DFT results

crystal  case  theory  remark  result
am-InGaZnO4  O atom (bonded to 2 In, 1 Ga and 1 Zn; 3.34 Å from the defect) at interstitial H (charge -1; as a hydroxyl; nearest metals Zn at 2.3 Å, Ga at 2.4 Å, Zn at 2.6 Å, Ga at 2.7 Å and Zn at 2.7 Å)  r2SCAN  such values missed their lab check; a learned potential made the glass; the structure isn't a minimum in HSE06; it may ionize in a larger cell; metals trap two of the electrons, and in HSE06 such forms are almost never as stable as charge +1; includes a lasting rearrangement of the glass  ¹⁷O quadrupole coupling constant (C_Q) 3.74 MHz; EFG tensor asymmetry 0.80
amorphous InGaZnO_x (In/Ga/Zn molar ratio 1/3/2)  O atom (bonded to 2 Ga and 2 Zn; 2.54 Å from the defect) at an O vacancy holding one H (charge -1; as H on metal; the missing O was bonded to 3 Ga and 1 Zn; nearest metals Ga at 2.0 Å, Ga at 2.2 Å, Ga at 2.4 Å, Zn at 2.4 Å and Ga at 3.0 Å)  r2SCAN  such values missed their lab check; a learned potential made the glass; it may ionize in a larger cell; metals trap two of the electrons, and in HSE06 such forms are almost never as stable as charge +1; includes a lasting rearrangement of the glass  ¹⁷O quadrupole coupling constant (C_Q) 4.42 MHz; EFG tensor asymmetry 0.27
amorphous In-Ga-Zn oxide (In:Ga:Zn = 2:1:1)  O atom (bonded to 2 In and 1 Ga; 2.87 Å from the defect) at interstitial H (charge +1; as a hydroxyl; nearest metals Ga at 2.3 Å, Zn at 2.5 Å, In at 2.7 Å, Ga at 2.7 Å and Zn at 2.8 Å)  LAK on r2SCAN geometries  such values missed their lab check; a learned potential made the glass  ¹⁷O quadrupole coupling constant (C_Q) 4.99 MHz
amorphous ternary oxide containing indium and gallium in a mole ratio of 1 to 1  O atom (bonded to 2 In and 1 Ga; 3.28 Å from the defect) at an O vacancy holding one H (charge -1; as H on metal; the missing O was bonded to 2 In and 1 Ga; nearest metals In at 1.8 Å, In at 2.1 Å, Ga at 2.1 Å, In at 3.7 Å and Ga at 3.7 Å)  r2SCAN  such values missed their lab check; a learned potential made the glass; metals trap two of the electrons, and in HSE06 such forms are almost never as stable as charge +1  ¹⁷O quadrupole coupling constant (C_Q) 5.10 MHz; EFG tensor asymmetry 0.24
amorphous In-Ga-Zn oxide (In:Ga:Zn = 1:1:2)  O atom (bonded to 1 In and 2 Zn at 1.89 to 2.03 Å), defect-free, quenched sample 5  LAK on r2SCAN geometries  such values missed their lab check; a learned potential made the glass  ¹⁷O quadrupole coupling constant (C_Q) 3.96 MHz
amorphous InGaZnO_x (In/Ga/Zn molar ratio 1/2/1)  O atom (bonded to 1 In, 1 Ga and 1 Zn; 2.41 Å from the defect) at an O vacancy holding two H (charge +2; as one H on metal and a hydroxyl; the missing O was bonded to 2 In, 1 Ga and 1 Zn; nearest metals Zn at 2.0 Å, Ga at 2.1 Å, In at 2.5 Å, In at 2.9 Å and Ga at 3.2 Å)  LAK on r2SCAN geometries  such values missed their lab check; a learned potential made the glass  ¹⁷O quadrupole coupling constant (C_Q) 5.22 MHz
amorphous InGaZnO_x (In/Ga/Zn molar ratio 5/1/6)  O atom (bonded to 1 In and 3 Zn at 1.95 to 2.19 Å), defect-free, quenched sample 4  r2SCAN with semicore states  such values missed their lab check; a learned potential made the glass  ¹⁷O quadrupole coupling constant (C_Q) -1.82 MHz
am-In2O3  O atom (bonded to 4 In; 3.66 Å from the defect) at an O vacancy holding one H (charge +1; as H on metal; the missing O was bonded to 3 In; nearest metals In at 2.3 Å, In at 2.7 Å, In at 2.8 Å, In at 2.8 Å and In at 3.6 Å)  r2SCAN  such values missed their lab check; a learned potential made the glass  ¹⁷O quadrupole coupling constant (C_Q) 1.48 MHz; EFG tensor asymmetry 0.45